DFT results

CaCNBi [R3m]; DFT (PBEsol); formation energy: 0.1 eV atom⁻¹
MgSn2O3, sheet, +4% uniaxial strain along a shortest lattice vector; DFT (r2SCAN); effective mass of electrons: 0.84 m₀